Simulation summary

When LiPS4Zn (I-4) is calculated with HSE, the calculated smallest valence-to-conduction band separation at the same k-point is 4.26 eV.
When O1-CoO2 is calculated with r2SCAN+U+rVV10, the calculated smallest valence-to-conduction band separation at the same k-point is 1.68 eV.
We ran HSE on the lithium magnesium aluminum fluoride LiMgAlF6 (P321) and found that its calculated smallest valence-to-conduction band separation at the same k-point is 10.52 eV.
We ran r2SCANh on Ge3Si (P-4m2) and found that its calculated smallest valence-to-conduction band separation at the same k-point is 1.27 eV, its calculated electronic band gap Eg with SOC included is 0.91 eV, its volumetric mass density is 4.67 g/cm^3 and its energy above the lowest-energy combination of other phases is 7 meV/atom.
When the iridium fluoride IrF4 (Fdd2) is calculated with HSE, the calculated smallest valence-to-conduction band separation at the same k-point is 1.92 eV.
When CdCu2S3SeSi (Cm) is calculated with r2SCANh, the calculated smallest valence-to-conduction band separation at the same k-point is 1.97 eV, the calculated electronic band gap Eg with SOC included is 1.96 eV, the volumetric mass density is 4.62 g/cm^3 and the energy above the lowest-energy combination of other phases is 7 meV/atom.
We ran HSE on Cu2HgSeSnTe3 (Cm) and found that its calculated smallest valence-to-conduction band separation at the same k-point is 0.32 eV.
When ordered ZnTe0.5S0.5 (Cm) is calculated with HSE, the calculated smallest valence-to-conduction band separation at the same k-point is 2.15 eV.
We ran HSE on half-Heusler BiNiY (F-43m) and found that its calculated smallest valence-to-conduction band separation at the same k-point is 1.24 eV.
We ran HSE on the potassium gold phosphide K2AuP (Cmcm) and found that its calculated smallest valence-to-conduction band separation at the same k-point is 1.49 eV.
When Mg3MoO6 (R3) is calculated with HSE, the calculated smallest valence-to-conduction band separation at the same k-point is 4.16 eV, the volumetric mass density is 4.21 g/cm^3 and the energy above the lowest-energy combination of other phases is 64 meV/atom.
When anti-K2NiF4-type Bi2Ca4O is calculated with HSE, the calculated smallest valence-to-conduction band separation at the same k-point is 1.73 eV.
We ran HSEsol on AlBCu2S4 (I-4) and found that its calculated smallest valence-to-conduction band separation at the same k-point is 2.90 eV, its volumetric mass density is 3.82 g/cm^3 and its energy above the lowest-energy combination of other phases is 12 meV/atom.
We ran HSE on CrHgO6Te (C2/c) and found that its calculated smallest valence-to-conduction band separation at the same k-point is 2.91 eV and its calculated electronic band gap Eg with SOC included is 2.86 eV.
We ran HSE on Al7Ca6FO16 (I-42d) and found that its calculated smallest valence-to-conduction band separation at the same k-point is 5.45 eV.
We ran r2SCANh on Ag2HgSiTe2Se2 (C2) and found that its calculated smallest valence-to-conduction band separation at the same k-point is 0.94 eV, its calculated electronic band gap Eg with SOC included is 0.79 eV, its volumetric mass density is 6.29 g/cm^3 and its energy above the lowest-energy combination of other phases is 60 meV/atom.